CsCl-type LuAg, element: H; DFT (r2SCAN); mean binding energy of the H that fills it 0.22 eV
CaZnIn (P-62m), element: H; DFT (r2SCAN); mean binding energy of the H that fills it 0.54 eV
Gd2MgPb2 (P4/mbm), element: H; DFT (r2SCAN); mean binding energy of the H that fills it 0.36 eV
ordered Ta0.5Nb0.5Ni2 (P4/mmm), element: H; DFT (r2SCAN); mean binding energy of the H that fills it -0.04 eV
CaYNi4 (F-43m), element: H; DFT (r2SCAN); mean binding energy of the H that fills it 0.47 eV
UPtIn (P-62m), element: H; DFT (r2SCAN); mean binding energy of the H that fills it 0.18 eV
GdScSb (P4/nmm), element: H; DFT (r2SCAN); mean binding energy of the H that fills it 0.84 eV